Simulation summary

TASK gives trigonal F6LiNaTe (space group P312, #149) a CBM effective mass of 2.32 m₀. r²SCAN predicts that tetragonal AgAl4InSe8 (space group P-42m, #111) has a CBM effective mass of 0.28 m₀.